Calculated properties

At the PET-OMat-S+D3(BJ) (machine-learned potential) level, a two-dimensional (2D) nanosheet of ZrBrCl [P21/m] (1 layer thick) shows an enthalpy of formation of -1.7 eV per atom.

At the HSE level, Y2CN2O2 [P-3m1] shows an enthalpy of formation of -2.3 eV per atom.

At the rVV10 level, Zn8Te3Se5 [Cm] shows an enthalpy of formation of -0.5 eV per atom.

At the DFT-LDA level, Ba2IrPdIn4 intermetallic [Amm2] (remark: doubtful: it includes the strain energy of another functional's geometry) shows an enthalpy of formation of -0.5 eV per atom.